First-principles data

We ran LAK + Boltzmann transport with a constant relaxation time on V2GeC (P63/mmc) (r2SCAN structure) (remark: the same calculation in r2SCAN missed its lab check on Hall coefficients for a constant mean free path; the mean Hall coefficient's sign depends on the scattering that is assumed) and found that its ordinary weak-field Hall coefficient at 295 K (negative if electron-like) (field along a) is -0.520 ×10⁻¹⁰ m³/C, its ordinary weak-field Hall coefficient at 295 K (negative if electron-like) (field along c) is -0.455 ×10⁻¹⁰ m³/C and its ordinary weak-field Hall coefficient at 295 K (negative if electron-like) (averaged over directions) is -0.498 ×10⁻¹⁰ m³/C.

We ran LAK + Boltzmann transport with a constant relaxation time on V3Ga2N (P4132) (r2SCAN structure) (remark: the same calculation in r2SCAN missed its lab check on Hall coefficients for a constant mean free path; a lower, magnetic state may exist; the mean Hall coefficient's sign depends on the scattering that is assumed) and found that its ordinary weak-field Hall coefficient at 295 K (negative if electron-like) is -9.90 ×10⁻¹⁰ m³/C.

When NiRhAs (P4/nmm) (after r2SCAN structural relaxation) is calculated with r2SCAN + Boltzmann transport with a constant mean free path (remark: this method missed its lab check; the bands' parts of the mean Hall coefficient nearly cancel, so unequal scattering could change even its sign), the ordinary weak-field Hall coefficient at 295 K (negative if electron-like) (field along a) is -4.20 ×10⁻¹⁰ m³/C, the ordinary weak-field Hall coefficient at 295 K (negative if electron-like) (field along c) is 0.764 ×10⁻¹⁰ m³/C and the ordinary weak-field Hall coefficient at 295 K (negative if electron-like) (averaged over directions) is -2.54 ×10⁻¹⁰ m³/C.

When OsO2 (P42/mnm) (r2SCAN structure) is calculated with HSE06 + Boltzmann transport with a constant mean free path (remark: the same calculation in r2SCAN missed its lab check; a component's sign depends on the scattering that is assumed), the ordinary weak-field Hall coefficient at 295 K (negative if electron-like) (field along a) is 8.21 ×10⁻¹⁰ m³/C, the ordinary weak-field Hall coefficient at 295 K (negative if electron-like) (field along c) is -1.41 ×10⁻¹⁰ m³/C and the ordinary weak-field Hall coefficient at 295 K (negative if electron-like) (averaged over directions) is 5.00 ×10⁻¹⁰ m³/C.

When TiP2 (Pnma) (r2SCAN structure, axes b < a < c) is calculated with HSE06 + Boltzmann transport with a constant relaxation time (remark: the same calculation in r2SCAN missed its lab check on Hall coefficients for a constant mean free path; so anisotropic that a polycrystal's value can lie far from the mean), the ordinary weak-field Hall coefficient at 295 K (negative if electron-like) (field along a) is 9.10 ×10⁻¹⁰ m³/C, the ordinary weak-field Hall coefficient at 295 K (negative if electron-like) (field along b) is -24.5 ×10⁻¹⁰ m³/C, the ordinary weak-field Hall coefficient at 295 K (negative if electron-like) (field along c) is -12.4 ×10⁻¹⁰ m³/C and the ordinary weak-field Hall coefficient at 295 K (negative if electron-like) (averaged over directions) is -9.26 ×10⁻¹⁰ m³/C.

We ran r2SCAN + Boltzmann transport with electron-phonon scattering on fluorite-type LaH2 (Fm-3m) (remark: this method missed its lab check on Hall coefficients for a constant mean free path; may not be converged) and found that its ordinary weak-field Hall coefficient at 295 K (negative if electron-like) is -0.060 ×10⁻¹⁰ m³/C and its phonon-limited Hall mobility at 295 K is 0.29 cm²/(V s).

When YZnAl (P6₃/mmc) (after r2SCAN structural relaxation) is calculated with HSE06 + Boltzmann transport with a constant mean free path (remark: the same calculation in r2SCAN missed its lab check), the ordinary weak-field Hall coefficient at 295 K (negative if electron-like) (field along a) is 2.82 ×10⁻¹⁰ m³/C, the ordinary weak-field Hall coefficient at 295 K (negative if electron-like) (field along c) is 1.31 ×10⁻¹⁰ m³/C and the ordinary weak-field Hall coefficient at 295 K (negative if electron-like) (averaged over directions) is 2.31 ×10⁻¹⁰ m³/C.

When Zr2SbP (P63/mmc) (r2SCAN structure) is calculated with HSE06 + Boltzmann transport with a constant mean free path (remark: the same calculation in r2SCAN missed its lab check), the ordinary weak-field Hall coefficient at 295 K (negative if electron-like) (field along a) is -17.5 ×10⁻¹⁰ m³/C, the ordinary weak-field Hall coefficient at 295 K (negative if electron-like) (field along c) is -6.96 ×10⁻¹⁰ m³/C and the ordinary weak-field Hall coefficient at 295 K (negative if electron-like) (averaged over directions) is -14.0 ×10⁻¹⁰ m³/C.

When NbAu₂ (P6/mmm) (after r2SCAN structural relaxation) is calculated with HSE06 + Boltzmann transport with a constant mean free path (remark: the same calculation in r2SCAN missed its lab check; the lattice has imaginary phonons at 295 K in one or more functionals; a component's sign depends on the scattering that is assumed; so anisotropic that a polycrystal's value can lie far from the mean), the ordinary weak-field Hall coefficient at 295 K (negative if electron-like) (field along a) is 0.029 ×10⁻¹⁰ m³/C, the ordinary weak-field Hall coefficient at 295 K (negative if electron-like) (field along c) is 21.1 ×10⁻¹⁰ m³/C and the ordinary weak-field Hall coefficient at 295 K (negative if electron-like) (averaged over directions) is 7.05 ×10⁻¹⁰ m³/C.

When LaRu₄B₄ (P4₂/n) (after r2SCAN structural relaxation) is calculated with LAK + Boltzmann transport with a constant mean free path (remark: the same calculation in r2SCAN missed its lab check), the ordinary weak-field Hall coefficient at 295 K (negative if electron-like) (field along a) is 6.30 ×10⁻¹⁰ m³/C, the ordinary weak-field Hall coefficient at 295 K (negative if electron-like) (field along c) is 2.33 ×10⁻¹⁰ m³/C and the ordinary weak-field Hall coefficient at 295 K (negative if electron-like) (averaged over directions) is 4.97 ×10⁻¹⁰ m³/C.

We ran LAK + Boltzmann transport with a constant mean free path on ZrCo6Ge6 (P6/mmm) (r2SCAN structure) (remark: the same calculation in r2SCAN missed its lab check; so anisotropic that a polycrystal's value can lie far from the mean) and found that its ordinary weak-field Hall coefficient at 295 K (negative if electron-like) (field along a) is 0.720 ×10⁻¹⁰ m³/C, its ordinary weak-field Hall coefficient at 295 K (negative if electron-like) (field along c) is 5.16 ×10⁻¹⁰ m³/C and its ordinary weak-field Hall coefficient at 295 K (negative if electron-like) (averaged over directions) is 2.20 ×10⁻¹⁰ m³/C.

When inverse perovskite Ba₃PbO (Pm-3m) (after r2SCAN structural relaxation) is calculated with HSE06 + Boltzmann transport with a constant relaxation time (remark: the same calculation in r2SCAN missed its lab check on Hall coefficients for a constant mean free path; without dispersion, so weakly bound layers or chains may lie too far apart; its Fermi surface is small, so slight doping could change this greatly; it has a gap, or nearly one, in some functional, so may be no metal; the mean Hall coefficient's sign depends on the scattering that is assumed; may not be converged), the ordinary weak-field Hall coefficient at 295 K (negative if electron-like) is 80.8 ×10⁻¹⁰ m³/C.

We ran r2SCAN + SOC + Boltzmann transport with a constant mean free path on SrPd₂P₂ (I4/mmm) (after r2SCAN structural relaxation) (remark: the same calculation in r2SCAN missed its lab check; the mean Hall coefficient's sign depends on the scattering that is assumed) and found that its ordinary weak-field Hall coefficient at 295 K (negative if electron-like) (field along a) is 0.196 ×10⁻¹⁰ m³/C, its ordinary weak-field Hall coefficient at 295 K (negative if electron-like) (field along c) is 0.204 ×10⁻¹⁰ m³/C and its ordinary weak-field Hall coefficient at 295 K (negative if electron-like) (averaged over directions) is 0.198 ×10⁻¹⁰ m³/C.

When Mg₃Pd (P6₃/mmc) (after r2SCAN structural relaxation) is calculated with PBEsol + Boltzmann transport with a constant relaxation time (remark: the same calculation in r2SCAN missed its lab check on Hall coefficients for a constant mean free path; a component's sign depends on the scattering that is assumed), the ordinary weak-field Hall coefficient at 295 K (negative if electron-like) (field along a) is 0.152 ×10⁻¹⁰ m³/C, the ordinary weak-field Hall coefficient at 295 K (negative if electron-like) (field along c) is 1.09 ×10⁻¹⁰ m³/C and the ordinary weak-field Hall coefficient at 295 K (negative if electron-like) (averaged over directions) is 0.465 ×10⁻¹⁰ m³/C.

We ran HSE06 + Boltzmann transport with a constant mean free path on inverse perovskite Sc₃AlC (after r2SCAN structural relaxation) (remark: the same calculation in r2SCAN missed its lab check; its Fermi surface is small, so slight doping could change this greatly) and found that its ordinary weak-field Hall coefficient at 295 K (negative if electron-like) is -110 ×10⁻¹⁰ m³/C.

We ran RPBE + Boltzmann transport with electron-phonon scattering on Rb (Im-3m) (remark: the same calculation in r2SCAN missed its lab check on Hall coefficients for a constant mean free path) and found that its ordinary weak-field Hall coefficient at 295 K (negative if electron-like) is -6.15 ×10⁻¹⁰ m³/C and its phonon-limited Hall mobility at 295 K is 39 cm²/(V s).